| crystal | space group | system | functional | remark | density of states within about 0.4 eV of the Fermi energy [states/eV per atom] |
|---|---|---|---|---|---|
| hexagonal C$_2$SZr$_3$ | P6$_3$/mmc, no. 194 | substitutional nitrogen impurity at the carbon site (NC), substitution level 1/16 | HSE | - | 0.205 |
| BaAu2Ga2 | I4/mmm | Pd substituting for Au, 1 in 10 | r²SCAN | - | 0.500 |
| tetragonal MoW$_3$ | P4/mmm, no. 123 | neutral hydrogen in an interstitial position (H$_\text{i}$), cell size N$_{atoms}$ = 32 | r²SCAN+D3(BJ)-ATM | - | 0.474 |
| AuCu7Sn8 | P2/m | - | r²SCAN | - | 0.315 |
| trigonal In$_3$La$_3$Rh$_2$ | P31m, no. 157 | - | r²SCAN+D3(BJ) | - | 0.701 |
| tetragonal Au$_3$In$_4$La | P4/mmm, no. 123 | - | HSE | - | 0.362 |
| monoclinic In$_2$Sr$_2$Zn | C2/m, no. 12 | neutral zinc vacancy (VZn), cell size N$_{atoms}$ = 30 | GGA-PBEsol | - | 0.707 |
| tetragonal Ge$_5$TeY$_8$ | I$\bar{4}$, no. 82 | substitutional lead impurity at the germanium site (PbGe) (site 1 of 2), substitution level 1/10 | HSE12s | - | 0.638 |
| monoclinic Au$_3$Cd$_2$Cu$_{10}$La$_6$Sn$_9$ | C2, no. 5 | intermediate defect pair | HSE | - | 0.335 |
| tetragonal Pd$_2$TiZn | I4/mmm, no. 139 | substitutional cadmium impurity at the zinc site (CdZn), with 20% cadmium | mBEEF | doubtful: the average over energy may be far from the value at the Fermi level itself, and can even change the other way | 0.675 |
| monoclinic Ge$_5$Si$_2$Sn$_5$ | Pm, no. 6 | substitutional bismuth impurity at the germanium site (BiGe) (next to 1 Ge and 3 Sn), substitution level 1/10 | GGA-PBEsol | - | 0.175 |
| Ba2LaHfO6 | C2/m | - | r²SCAN | - | 0.874 |
| TiTa3V8 | P3m1 | - | LDA | - | 1.211 |
| orthorhombic IrMo$_4$RuTaW | Pmm2, no. 25 | - | optB88-vdW | - | 1.045 |
| tetragonal As$_2$BaRuTa | I$\bar{4}$m2, no. 119 | substitutional silicon impurity at the arsenic site (SiAs), substitution level 1/10 | r²SCAN+SOC | - | 0.449 |
| tetragonal Ge$_2$SnYb$_2$ | P4/mbm, no. 127 | substitutional silicon impurity at the germanium site (SiGe), substitution level 1/12 | GGA-PBEsol | doubtful: the average over energy may be far from the value at the Fermi level itself, and can even change the other way | 4.077 |